DFT results

- Co2Mn (Fd-3m, no. 227), Cr on the Mn site, 1 of 8 replaced: GGA-PBEsol substitution energy E_sub 0.72 eV
- strontium hexafluorotitanate (Fm-3m, no. 225): GGA-PBEsol (remark: doubtful) electron effective mass 4.87 m_e
- CoMn7 (Fm-3m, no. 225), Ga on the Co site, 1 of 4 replaced: r²SCAN (remark: doubtful: the cells may be in different spin or electronic states, so their differences needn't come from the stated change) DOS within ~0.4 eV of E_F 0.605 states/eV per atom, spin polarization near the Fermi level -27.03 %, net spin magnetisation per cell 9.328 Bohr magnetons
- Mg5MnPt6 (Immm, no. 71), neutral antisite Pt on the Mg sublattice (site 3 of 3), 24-atom cell, chemical potentials of the pure elements: GGA-PBEsol E_f 1.29 eV
- Fe7Mn (100) surface (I4/mmm, no. 139), 3.9 Å thin film: MEAM (force field) surface energy γ 2.20 J/m^2
- BFeSr (100) surface (P4/nmm, no. 129), 7.4 Å thin film: r²SCAN (remark: doubtful: it includes the strain energy of another functional's geometry) surface energy γ 1.41 J/m^2
- Co3FeGa2 (101) surface (P4/mmm, no. 123), 8.1 Å thin film: HSE (remark: doubtful) work function 4.25 eV
- Zr3C (R-3m), (11-20) surface, 8.1 Å film: r²SCAN DOS within ~0.2 eV of E_F 1.057 states/eV per atom
- Al2As5GaIn2 (010) surface (Imm2, no. 44), 4.1 Å thin film: HSE ionization potential 5.67 eV
- Ca4S3 (R-3m, no. 166): DFT-LDA DOS within ~0.2 eV of E_F 0.210 states/eV per atom
- GaInSb2 (Pm, no. 6), Ge on the Sb site (site 5 of 6), 1 of 12 replaced: DFT-LDA (remark: doubtful: it includes the strain energy of another functional's geometry) substitution energy E_sub 0.51 eV
- HfN3NbTi (11-20) surface (P3m1, no. 156), 9.3 Å thin film: r²SCAN DOS within ~0.2 eV of E_F 0.453 states/eV per atom
- PdRhRu12 (P2/m, no. 10): MACE-MPA-0 (machine-learned potential) average volume per atom 14.1 A^3/atom
- F6InPt (C2/m, no. 12), sheet, 2 layers thick: optB88-vdW work function 6.76 eV
- Al8AsP7 (Amm2, no. 38), Hg on the Al site (site 6 of 6), 1 of 16 replaced: r²SCAN cell length a 3.891 Å, b-axis length 7.776 Å, unit cell dimension c 22.30 Å, mean distance between the dopant and its 4 nearest neighbours 2.543 Å, ΔV_atom/V_atom 1.185 %
- Cl6KLiMn (11-20) surface (P312, no. 149), 12.5 Å thin film: GGA-PBEsol total magnetic moment per atom 0.33 μB per atom
- MgPd8 (100) surface (I4/mmm, no. 139), 4.1 Å thin film: r²SCAN mean nearest-neighbour distance 2.663 Å, extent of the slab's atomic coordinates along the surface normal 2.646 Å, closest atom–atom distance 2.627 Å
- In4NbRh5 (101) surface (P4/mmm, no. 123), 11.9 Å thin film: HISS calculated bandgap energy 0.00 eV
- O5Sc4 (001) surface (I4/m, no. 87), 8.6 Å thin film: BEEF-vdW DOS within ~0.2 eV of E_F 0.364 states/eV per atom
- CGe2Sn (P-6m2, no. 187), neutral Ge vacancy defect (next to 1 C), cell size N_atoms = 32: DFT-LDA (remark: doubtful: the moment doesn't fit the electron count, so bands are partly filled on this k-mesh) net spin magnetisation per cell 0.740 Bohr magnetons, largest atomic spin magnetic moment 0.203 Bohr magnetons
- IrSnY (001) surface (Pnma, no. 62), 8.0 Å thin film: HSE12s (remark: doubtful) DOS within ~0.2 eV of E_F 0.507 states/eV per atom
- Co4NiAl5 (P4/mmm), (110) surface, 4.0 Å film: HSEsol work function 4.74 eV
- MoO12W3 (Cm, no. 8): HSE calculated bandgap energy 2.53 eV
- GeNi4Si3Zr3 (Imm2, no. 44): GGA-PBEsol calculated bandgap energy 0.00 eV